Calculated properties

Task: estimate the r2SCAN+D3(BJ)-ATM+SOC result for VS (P-6m2).
Answer: density of states within about 0.4 eV of the Fermi level 0.674 states/eV per atom